Computed values

crystal	system	functional	remark	result
amorphous SiO2 with 4.1×10¹⁴ OH/cm²	reaction Ru(tmm)(CO)3 → Ru(tmm)(CO)2* + CO (Ru(tmm)(CO)3 = tricarbonyl(trimethylenemethane)ruthenium) at a full inhibitor layer of butylphosphonic acid (bound by BuPO3H2 + OH* → PC4H10O3* + H2O; 3.4 per nm²), surface cell area 1.45 nm²	ωB97M-V//r²SCAN+rVV10	not checked against measurements; from a constrained structure, not a true saddle; one patch of a glass that a learned potential made; the slab has a lower form	saddle-point energy relative to the isolated reactants 2.62 eV; energy barrier with respect to the adsorbed state 3.45 eV; increase in TS energy caused by the inhibitor, relative to the uninhibited surface, each at its best site 1.78 eV
Ruddlesden-Popper Sr3Ti2O7	(001) film at +3% biaxial strain, space group Cmc21, the ideal Ruddlesden-Popper cell's axes a ≤ b	DFT (LDA)	not checked against measurements	mean Ti polar displacement along the a axis 0.104 angstrom; average b-axis polar displacement of titanium atoms 0.104 angstrom; average polar displacement of Ti along c 0.000 angstrom
GaN(0001), with OH on three in four of the top Ga atoms and H2O on the rest, after replacing 5.7 OH per nm² by Cl	reaction OH(surface) + 1/2 Cl2(g) → Cl(surface) + 1/2 O2(g) + 1/2 H2(g), 1.05 nm² cell	HSE06//r²SCAN+rVV10	not checked against measurements; a rebuilt layer, which a real surface needn't reach; the polar slab has an unscreened field; the starting surface has a lower form	mean energy of reaction for building up this coverage from zero 1.17 eV
gas-phase reaction ZnMe(tBu) → ZnMe + tBu	-	ωB97M(2)//PBE0-D3(BJ)	the same calculation in ωB97M-V missed its lab check	bond dissociation enthalpy (BDE) at 298 K 259.9 kJ mol⁻¹
the reaction chain-C6* → CCCC* + C2* on Si-terminated NiSi2(111)	chain-C6: a chain of bare carbon atoms	rev-vdW-DF2	this method missed its lab check; the surface itself rearranges	activation barrier relative to the adsorbed reactant 1.82 eV
rutile cell of 8 TiO2 formula units with 2 Ti replaced with Ga and 1 O atom removed	lowest-energy config. found, stress σ = 0, s.g. P1	r²SCAN+rVV10	not checked against measurements	average bond length at the Ga sites 1.922 angstrom; shortest Ga–X bond (X = any bonded atom) 1.870 angstrom; Ga-site ECoN 4.9; max. Ga displacement from ideal site 0.37 angstrom; average bond length at the Ti sites 1.940 angstrom; shortest Ti–X bond (X = any bonded atom) 1.745 angstrom
gaseous Ti(NEtMe)⁻	triplet, anion of: (ethylmethylamido)titanium	PBE0-D3(BJ)//ωB97X-D3(BJ)	the singlet is spin-contaminated, so the true gap is probably about twice this	ΔE(triplet → singlet) excluding zero-point energy 0.45 eV
baddeleyite (ZrO2)	O-site vacancy, ground-state configuration in each charge state	DFT-HSE06	not checked against measurements	defect relaxation volume in charge state +1 at E_F = E_VBM -1.2 Å³; defect relaxation volume in charge state +1 at E_F = E_CBM -1.7 Å³